Computed values

gas-phase dissociative electron attachment e⁻ + Ru(allyl)I(CO)3 → Ru(allyl)(CO)3 + I⁻
functional: B2GP-PLYP-D3(BJ)//ωB97X-D3(BJ)
remark: not checked against measurements
thermochemical threshold energy at 0 K: -0.37 eV

beta-gallium oxide, defect pair of a H interstitial and F incorporated on the O sublattice, charge 0, at a 3-fold site of O, C1 symmetry, local vibrational mode: the 2nd highest of 3, mainly a stretch of Ga-H
functional: r²SCAN
share of the mode's kinetic energy (on the defect's H): 0.95